Calculated properties

r2SCAN run on gallium zinc oxide (amorphous, 1 Ga per 1 Zn), Ga atom (neighbours O at 1.83, 1.83 and 1.84 Å; H at 1.63 Å; nearest metal Ga at 2.79 Å; 1.63 Å from the defect) at an O vacancy holding one H (charge +1; as H on metal; the missing O was bonded to 2 Ga and 2 Zn; nearest metals Ga at 1.8 Å, Zn at 2.0 Å, Ga at 2.5 Å, Zn at 2.7 Å and Zn at 2.9 Å) (remark: not checked against measurements; a learned potential made the glass; without the cell's charged background, about 0.2 eV higher per unit of positive charge; with the core hole its sign may differ) finished: initial-state Ga 1s binding-energy shift (relative to its element's mean in the defect-free film) = 0.20 eV, initial-state Ga 1s binding-energy shift (relative to the same atom without the defect) = 0.40 eV
scalar-relativistic r2SCAN run on Si–V pair (neutral atoms, isolated), energetically lowest electronic state obtained finished: energy of the next electron configuration found above the lowest (0.15 Å apart) = 0.34 eV, energy of the next electron configuration found above the lowest (0.2 Å apart) = 0.19 eV, energy of the next electron configuration found above the lowest (0.3 Å apart) = 0.54 eV, energy of the next electron configuration found above the lowest (0.35 Å apart) = 0.19 eV, energy of the next electron configuration found above the lowest (0.4 Å apart) = 0.36 eV, energy of the next electron configuration found above the lowest (0.45 Å apart) = 0.75 eV
r2SCAN run on amorphous InGaZnO4 of low density (5.53 g/cm³), O atom (bonded to 1 In, 1 Ga and 1 Zn; 2.91 Å from the defect) at an O vacancy (charge 0; the missing O was bonded to 2 Ga and 2 Zn; nearest metals Ga at 1.2 Å, Zn at 1.8 Å, Zn at 1.9 Å, Ga at 2.6 Å and Ga at 2.9 Å) (remark: not checked against measurements; a learned potential made the glass; with the core hole its sign may differ) finished: initial-state O 1s binding-energy shift (relative to its element's mean in the defect-free film) = -0.64 eV, initial-state O 1s binding-energy shift (relative to the same atom without the defect) = 0.16 eV
r2SCAN run on ZnO (wurtzite), (0001) film, +1% epitaxial strain (remark: the same calculation in r2SCAN+rVV10 missed its lab check) finished: optical permittivity perpendicular to c = 4.36, optical permittivity along c = 4.38
r2SCAN run on non-crystalline In–Ga–Zn oxide with [In]:[Ga]:[Zn] = 5:1:3, O atom (bonded to 2 In, 1 Ga and 1 Zn; 3.60 Å from the defect) at interstitial H (charge -1; as a hydroxyl; nearest metals Ga at 2.4 Å, Ga at 2.6 Å, Zn at 2.6 Å, In at 2.7 Å and In at 2.8 Å) (remark: such values missed their lab check; a learned potential made the glass; it may ionize in a larger cell; metals trap two of the electrons, and in HSE06 such forms are almost never as stable as charge +1; includes a lasting rearrangement of the glass) finished: quadrupole coupling C_Q of ¹⁷O = 2.34 MHz, field-gradient asymmetry η = 0.76
B2GP-PLYP-D3(BJ)//ωB97X-D3(BJ) run on gas-phase dissociative electron attachment e⁻ + n-C3F7OCH3 → C2F5 + CH3OCF2⁻ (rearranged), parent molecule: heptafluoropropyl methyl ether (remark: not checked against measurements) finished: thermochemical threshold energy at 0 K = -0.09 eV
r2SCAN+rVV10//rev-vdW-DF2 run on reaction Ru(CH2CHCHCH2)(CO)3(g) + 9/16 chd(g) → Ru(s) + 15/16 C6H6(g) + 13/16 CH2CHCHCH2(g) + 3/2 CO2(g), chd: 1,3-cyclohexadiene (remark: this method missed its lab check, putting depositions too far uphill) finished: electronic reaction energy = -1.05 eV, reaction free energy with each gas at 1 bar (200 °C) = -2.00 eV, reaction free energy with each gas at 1 bar (300 °C) = -2.20 eV, reaction free energy with each gas at 1 bar (400 °C) = -2.39 eV
r2SCAN run on F-43m SiGe with [B_Si] = 1.5×10²¹ cm⁻³ (6.25% of Si sites), periodically doped ordered alloy, neutral impurities, r2SCAN cell parameters from before doping, excluding SOC (remark: not checked against measurements) finished: band velocity relative to the undoped band's (corrected for the array's band folding, at the Fermi surface) = 1, spectral weight kept by the unfolded band (at the Fermi surface) = 99 %, share of the band on B (at the Fermi surface) = 3.4 %, share of the band on the replaced atom before doping (at the Fermi surface) = 2.5 %
ωB97M-V//ωB97X-D3(BJ) run on reaction SiF₄(py)(g) + e⁻ → SiF₄⁻(g) + C5H5N(g), py: pyridine (remark: not checked against measurements) finished: thermochemical threshold energy at 0 K = 0.76 eV
rev-vdW-DF2 run on COOH on Al/Rh-terminated RhAl(110) (remark: this method missed its lab check) finished: formation energy (against H2O(g), CH4(g) and H2(g)) = 1.06 eV
ωB97M-V with measured sublimation enthalpies run on reaction Rh(C2H4)2Cp(g) + 25/2 N2O(g) → Rh(s) + 2 C2H4(g) + 5 CO2(g) + 25/2 N2(g) + 5/2 H2O(g) (remark: this method missed its lab check) finished: reaction enthalpy at 298 K = -39.31 eV
HISS run on missing O atom with S added, near the boundary of amorphous HfO₂ on amorphous In₂O₃, 1.0 Å deep in a-HfO₂, measured from interface 1 (remark: one site in one model; a lower structure may be missing; not checked against measurements) finished: passivation reaction energy (negative if exothermic) exchanging atoms with orthorhombic S8 (Fermi level at mid-gap of amorphous In2O3) = -0.31 eV, passivation reaction energy (negative if exothermic) from H2S, releasing H2 (Fermi level at mid-gap of amorphous In2O3) = 0.18 eV
r2SCAN+rVV10 run on hydroxylated m-HfO₂(001) with 7.6 bridging OH/nm², band of the O-H stretch of hydrogen-bonded OH bonded to two Hf (the higher in wavenumber of 2 such; one mode per cell) at the reacting site after the step O-H* + HfCl4 → O-HfCl3* + HCl, computational cell 1.1 nm² in area (remark: such values missed their lab check in r2SCAN+rVV10; the product may have lower forms) finished: harmonic wavenumber = 3536 cm-1, harmonic wavenumber with D in place of H = 2573 cm-1
HSE06 run on wurtzite ZnO with titanium substituted on 4.17% of cation sites and a compensating cation-vacancy concentration of 4.17% of cation sites, fully relaxed, single Zn₄₄Ti₂O₄₈ SQS, single domain (remark: not checked against measurements) finished: elastic constant C11 = 186 GPa, elastic constant C12 = 102 GPa, elastic constant C13 = 89 GPa, elastic constant C33 = 185 GPa, elastic constant C44 = 40 GPa
HSE06 on r2SCAN geometries run on indium zinc oxide (amorphous, 1 In per 3 Zn), Zn atom (bonded to 4 O; 3.96 Å from the defect) at interstitial H (charge -1; as a hydroxyl; nearest metals In at 2.4 Å, Zn at 2.5 Å, Zn at 2.6 Å, Zn at 2.8 Å and Zn at 2.9 Å) (remark: such values missed their lab check; a learned potential made the glass; it may ionize in a larger cell; metals trap two of the electrons, and in HSE06 such forms are almost never as stable as charge +1; includes a lasting rearrangement of the glass) finished: quadrupole coupling C_Q of ⁶⁷Zn = -29.1 MHz
B2GP-PLYP-D3(BJ)//ωB97X-D3(BJ) run on the gas-phase dissociative electron attachment e⁻ + EtPO3H2 → CH2P(O)(OH)2 + CH3⁻, parent molecule: ethylphosphonic acid (remark: not checked against measurements) finished: thermochemical threshold energy at 0 K = 3.81 eV
HISS run on V_O near the a-HfO₂/a-InGaZn₄O₇ interface, 1.8 Å into the amorphous InGaZn4O7 from interface 1, total charge +2, reaction: H in the O vacancy + H on a nearby anion → the vacancy + H2 (remark: one path at one site in one model; not checked against measurements) finished: reverse barrier = 0.24 eV
scalar-relativistic r2SCAN run on C–Tc pair (neutral atoms, isolated), for the lowest-energy unrestricted determinant found finished: expectation value of S² (0.45 Å apart) = 0.75, expectation value of S² (0.5 Å apart) = 0.75, expectation value of S² (0.6 Å apart) = 0.75, expectation value of S² (0.7 Å apart) = 0.75, expectation value of S² (0.8 Å apart) = 0.75, expectation value of S² (0.9 Å apart) = 0.77
PBEsol + Landauer transport run on sulfur at the (110) twist boundary (Σ3) of bcc molybdenum, substitutional solute on the Mo site, 2.37 atoms nm⁻² (remark: the same calculation in r2SCAN missed its lab check on pure metals' clean boundaries; the solute changed the boundary's structure; may not be converged) finished: specific resistance added to the clean boundary's = 0.137 fΩ m², specific resistance = 0.877 fΩ m², mean electron reflection probability = 51.2 %, Landauer conductance per area = 0.5839 ×10¹⁵ S/m²
r2SCAN with spin–orbit coupling run on Pt₃Bi₂S₂ (space group I2₁3, no. 199), structure optimized with r2SCAN finished: ballistic conductance per area (across the (001) plane) = 0.186 ×10¹⁵ S/m², ballistic conductance per area (across the (110) plane) = 0.182 ×10¹⁵ S/m², ballistic conductance per area (across the (111) plane) = 0.185 ×10¹⁵ S/m²
harmonic transition-state theory on RPBE//rev-vdW-DF2 run on Cp–SiI₂ bond cleavage in adsorbed cyclo[CH(SiI₂)CHCHCHCH] on Si-terminated tetragonal MoSi₂(112) (both fragments adsorbed) (remark: the surface itself rearranges) finished: log10 of the forward rate constant in s⁻¹ (200 °C) = 3.8, log10 of the forward rate constant in s⁻¹ (300 °C) = 5.6, log10 of the forward rate constant in s⁻¹ (400 °C) = 6.9
harmonic transition-state theory on RPBE//rev-vdW-DF2 run on *CH₃CHCH₃ → *CH₃CCH₃ + *H on the Ni/Si-terminated NiSi(111) facet (remark: the barrier may be too low, as DFT didn't follow the whole path) finished: log10 of the forward rate constant in s⁻¹ (200 °C) = -1.9, log10 of the forward rate constant in s⁻¹ (300 °C) = 0.7, log10 of the forward rate constant in s⁻¹ (400 °C) = 2.5, log10 of the backward rate constant in s⁻¹ (300 °C, per site at unit coverages) = 5.4
r2SCAN run on amorphous Ta₂O₅ capacitor with TiN(001) electrodes and 5.2 excess O atoms per nm², Ta atom (bonded to 6 O at 1.90 to 2.15 Å and 1 N at 2.81 Å; 2.7 Å into the amorphous Ta2O5 from the electrode's outer plane) in a stack (remark: one small model of the interface) finished: Bader charge of Ta (ground state) = 2.98 e, gain of electrons on the atom with a core hole (in the bands within about 1 eV of the Fermi level) = 0.31
transition-state theory on optB88-vdW//r2SCAN+rVV10 (no better than guessing on published processes) run on uncovered W(110) vs. NH₂/NH-terminated amorphous Si₃N₄ (4.3 and 4.3 per nm² respectively), initial uptake of tetrakis(dimethylamido)hafnium after the inhibitor 1-hexyne (100 Pa; a full layer wherever it stays), precursor partial pressure 10 Pa (remark: r2SCAN+rVV10 missed its lab check on sticking probabilities; first steps on ideal surfaces, not a film's selectivity; one patch of a glass that a learned potential made; the slab has a lower form; this approach missed its lab check on selectivity; uptake on W(110) is rough) finished: log10 of the uptake rate on W(110) over that on Si3N4 (150 °C) = -59.9, log10 of the uptake rate on W(110) over that on Si3N4 (250 °C) = -48.8, log10 of the uptake rate on W(110) over that on Si3N4 (350 °C) = -41.0
LAK + Boltzmann transport with a constant relaxation time run on ZrTi₂O (space group Cmmm, no. 65), r²SCAN geometry, c < a < b setting (remark: the same calculation in r2SCAN missed its lab check on Hall coefficients for a constant mean free path; the mean Hall coefficient's sign depends on the scattering that is assumed) finished: ordinary weak-field Hall coefficient at 295 K (negative if electron-like) (field along a) = -2.09 ×10⁻¹⁰ m³/C, ordinary weak-field Hall coefficient at 295 K (negative if electron-like) (field along b) = 4.66 ×10⁻¹⁰ m³/C, ordinary weak-field Hall coefficient at 295 K (negative if electron-like) (field along c) = -1.53 ×10⁻¹⁰ m³/C, ordinary weak-field Hall coefficient at 295 K (negative if electron-like) (averaged over directions) = 0.347 ×10⁻¹⁰ m³/C
ωB97X-D3(BJ) run on gaseous PS2, name: phosphorus disulfide finished: Hirshfeld charge on the P atom = 0.22 e, Hirshfeld charge on each S atom = -0.11 e, Hirshfeld spin population on the P atom = 0.43, Hirshfeld spin population on each S atom = 0.29
rev-vdW-DF2 run on the sublimation 1/2 Ti2(C6H15NSi)2(NMe2)4(s) → TiC10H27N3Si(g) (C6H15NSi has SMILES CC[Si]([N-2])(CC)CC), molecular crystal, space group P21/c, 2 formula units per primitive cell (remark: this method missed its lab check on differences between like compounds; probably too high, as the crystal has no thermal expansion or disorder) finished: sublimation entropy at 298 K and 1 bar = 281 J/(mol K)
B2GP-PLYP-D3(BJ)//ωB97X-D3(BJ) run on gaseous WF2Cl⁻, triplet, anion of: chlorodifluorotungsten finished: electronic energy of the quintet relative to the triplet = 0.23 eV
r2SCAN+rVV10 run on perovskite cell of 4 SrTiO₃ units with 1 of its titanium atoms replaced by hafnium, film with -2% biaxial strain in the (111) plane, P1 symmetry, pseudocubic axes a, b, c from shortest to longest (remark: not checked against measurements; for one orientation of the dopants) finished: lattice constant a = 3.895 Å, lattice constant b = 3.905 Å, lattice constant c = 3.935 Å, volume per formula unit = 59.80 Å³, mean bond angle at the anions that join octahedra = 167.0 degrees, largest deviation of a cell angle from 90° = 1.5 degrees
r2SCAN+rVV10 run on As₂Se₃ (arsenic selenide) (space group C2/m, no. 12), copper interstitial (Cuᵢ) finished: Bader charge of the Cu atom (defect charge +1) = 0.40 e, Bader charge of the Cu atom (defect charge -1) = 0.37 e
optB88-vdW//r2SCAN+rVV10 run on H-terminated Ge(100)-(2×1), one H per surface dimer atom, reaction GeCl4 → GeCl3* + Cl*, 1.28 nm² of surface per supercell (remark: r2SCAN+rVV10 missed its lab check on barriers; from a constrained structure, not a true saddle) finished: activation barrier (from the adsorbed state) = 0.81 eV, transition-state energy (relative to the separated reactants) = 0.35 eV
r2SCAN run on rock salt GaN with In on 4.17% of the cation sites, stress-free, one quasi-random Ga46In2N48 cell (remark: the same calculation in r2SCAN+rVV10 missed its lab check) finished: energy relative to the wurtzite phase = 932.1 meV per formula unit